α-cristobalite SiO$_{2}$(101) surface with 4.9 single silanol groups per nm², C atom (in C12H33N4Ti; bonded to 2 H, N and C; C-N 1.49 Å, C-C 1.52 Å) of reacted Ti(NEtMe)4 (turned into C12H33N4Ti (with H from the slab, on O)), at a coverage of 0.61/nm²; r2SCAN ΔSCF on r2SCAN+rVV10 geometries (remark: its lab check passed, but had no case like this; other products may be lower); C 1s binding energy (referenced to the vacuum level of the adsorbate-free surface, calibrated to one measured line): 291.34 eV
bare Ru(0001), reaction SiMe2(tBu)(NMe2) → C8H20NSi* + H* (by C-H scission; SiMe2(tBu)(NMe2) = (tert-butyl)(dimethylamino)dimethylsilane), 1.01 nm² cell; RPBE//r2SCAN+rVV10 (remark: r2SCAN+rVV10 missed its lab check on barriers); reaction barrier from the adsorbed state: 0.63 eV; transition-state energy relative to the separated reactants: 1.58 eV
LaF3(0001), ligand transfer F* + Hhfac → hfac* + HF, which hands hfac to a top La atom (originally bonded to 9 F), 1.33 nm² cell; r2SCAN+rVV10 (remark: the saddle may be that of another motion); oxygen-lanthanum distance in the transition-state geometry, for the bond that forms: 2.52 angstrom; hydrogen-fluorine distance in the transition-state geometry, for the bond that forms: 0.94 angstrom; r(H-O) at the TS, bond broken: 2.34 angstrom; r‡(F-La), shorter of two cleaved bonds: 2.57 angstrom; r‡(F-La), longer of two cleaved bonds: 4.97 angstrom; lower bound on ν‡, the imaginary frequency at the saddle point: 127 1/cm
substrate-free Hf$_{0.5}$Zr$_{0.5}$O$_{2}$ film with a thickness of 5 cation layers, cut parallel to the (111) plane of the polar Pca21 crystal, alternating hafnium and zirconium planes, polar along c, strained +1.5% in both in-plane directions, both faces bare; r2SCAN+rVV10 (remark: not checked against measurements); average bond length in cation layer 1 from the positive polar surface: 2.108 angstrom; average bond length in cation layer 2 from the positive polar surface: 2.135 angstrom; average bond length in cation layer 3 from the positive polar surface: 2.135 angstrom; average bond length in cation layer 4 from the positive polar surface: 2.139 angstrom; average bond length in cation layer 5 from the positive polar surface: 2.124 angstrom
12.5 cat.% Gd + 6.25 cat.% Si co-doped tetragonal ZrO$_{2}$ (P42/nmc) with compensating O vacancies on 3.12% of O sites, cell and ions relaxed to zero stress, single Zr$_{26}$Gd$_{4}$Si$_{2}$O$_{62}$ SQS cell; DFT-LDA (remark: the same calculation in r2SCAN+rVV10 missed its lab check; the tetragonal cell is distorted, and is tetragonal only on average); one third of the trace of the static dielectric tensor at fixed strain: 30.6; smallest principal static relative permittivity, strain-clamped: 26.0; intermediate principal static dielectric constant (strain-clamped): 32.7; highest principal static k value at fixed strain: 33.2
interstitial oxygen in amorphous indium gallium oxide (In:Ga = 1:2), where at net charge 0 the defect is a peroxide dumbbell, its two O ends bound to Ga at 1.91/1.94 Å and 1.99/2.03 Å respectively; HSE06 hybrid DFT (remark: a learned potential made the glass; not checked against measurements, and a related check on crystals missed; a single hole may be bound too weakly; one site in one model); acceptor level (0/-1) below E$_{c}$: 0.54 eV; double acceptor level (-1/-2) below E$_{c}$: 1.46 eV; acceptor level (0/-1) above E$_{v}$: 2.42 eV; double acceptor level (-1/-2) above E$_{v}$: 1.50 eV
second intermediate in the aqueous cleavage of the Si-Si bond of Si(SiH3)(OH)2-SiH3 (a cluster model of silicon) by OH⁻, 3 further explicit waters, etchant at 1 mol/L, associative path; at this point: with the bond broken and a new group on the center; ωB97M-V/SMD//B3LYP-D4; IAO charge on the central Si atom: 1.56 e; IAO partial charge of the leaving silicon atom: -0.27 e
isolated Co⁰–Ge⁰ atom pair, most stable electronic state found, E = 0 for the dissociated atoms; scalar-relativistic Hartree-Fock (remark: not checked against measurements); interatomic potential at 2 Å: 0.773 eV
Na adatom on a free-standing 1T-PtS$_{2}$ monolayer containing a single top-layer S vacancy, at the saddle point for penetration through the sheet; r2SCAN+rVV10; h above the central plane of the sheet: 0.16 angstrom; atoms-in-molecules (AIM) charge on Na: 0.81 e; Hirshfeld atomic spin moment, Na: 0.03 Bohr magnetons; net spin magnetization: 1 Bohr magnetons; shortest sodium–platinum distance: 2.55 angstrom; shortest sodium–sulfur distance: 2.61 angstrom
C dangling bond back-bonded to three Si atoms near the interface of SiO$_{2}$ on the polar faces of 4H-SiC (model 3), 0.8 Å into the 4H-SiC from interface 2, the C face, (000-1), of 4H-SiC against SiO2, total charge 0, reaction: C• + H2 → C-H + H; RPBE (remark: one path at one site in one model; the same calculation in HSE06 missed its lab check); forward reaction barrier: 0.03 eV; reverse barrier: 0.06 eV; ΔE = E$_{final}$ − E$_{initial}$: -0.03 eV
gas-phase dissociative ionization e⁻ + AlH(tBu) → Al(tBu)⁺ + H + 2 e⁻; r2SCAN-D4//ωB97X-D3(BJ) (remark: not checked against measurements); minimum energy thermochemically required for the reaction at 0 K: 9.01 eV
amorphous indium gallium zinc oxide with an atomic ratio of In:Ga:Zn = 2:1:1, Zn atom (bonded to 4 O; 2.68 Å from the defect) at interstitial H (charge -1; as H on metal; nearest metals In at 1.8 Å, Ga at 2.6 Å, Zn at 2.7 Å, Zn at 2.7 Å and In at 2.7 Å); r2SCAN meta-GGA (remark: such values missed their lab check; a learned potential made the glass; usually not the lowest form at this charge; includes a lasting rearrangement of the glass); zinc-67 quadrupolar coupling C_Q: 20.7 MHz; quadrupole asymmetry parameter η: 0.17
reaction AuCl$_{3}$(g) → AuCl$_{2}$(g) + Cl(g); CCSD(T)//ωB97X-D3(BJ) (remark: not checked against measurements); bond dissociation energy at 0 K: 1.31 eV
SiHI$_{3}$* → SiI$_{3}$* + H* on Ni/Si-terminated NiSi(111); RPBE//rev-vdW-DF2 (remark: further bonds break past the saddle); apparent activation barrier, referenced to the gas-phase reactant: 0.45 eV
monoclinic HfO2 (space group P21/c), interstitial Ta, charge 0, spin 1/2, about C1 symmetry, nucleus: Hf with 7 O at 2.07 to 2.30 Å and 1 Ta at 2.60 Å, 2.6 Å from the atom with the most spin; HSE06 hybrid DFT; site spin magnetisation (Voronoi-cell integration): 0.085 electrons; integrated p spin density inside the atomic PAW sphere: 0.002 electrons; N$_{d}$↑ − N$_{d}$↓ in the atom's PAW sphere: 0.080 electrons
splitting of Si(CH$_{3}$)$_{2}$(OH)–OH (a cluster mimicking low-k organosilica) at the Si–O bond by HF$_{2}$⁻ under aqueous conditions, 3 additional explicit water molecules, 1 M etchant, associative mechanism; r2SCAN-D4/SMD//B3LYP-D4 (remark: this method missed its lab check); Gibbs free energy of the reactant complex relative to the separated reactants at 25 °C: 9.0 kJ mol⁻¹; activation free energy ΔG‡ from the isolated reactants to TS1 at 25 °C (H transfer with formation of the Si-F bond): 62.4 kJ mol⁻¹; relative Gibbs energy of the intermediate adduct (25 °C, separated reactants taken as zero): 44.2 kJ mol⁻¹; G$_{rel}$(TS2) at 25 °C (Si–O bond rupture, isolated reactants = 0): 46.3 kJ mol⁻¹; relative Gibbs energy of the post-reaction complex (25 °C, separated reactants as zero): 1.0 kJ mol⁻¹